r2SCAN meta-GGA run on MgPt7Sn2P2 (magnesium platinum tin phosphide) (I4/mmm, No. 139) finished: volume-normalized absorption cross section of a small nanosphere in water (400–700 nm) = 14 μm²/μm³, volume-normalized absorption cross section of a small nanosphere in water (700–1350 nm) = 5.2 μm²/μm³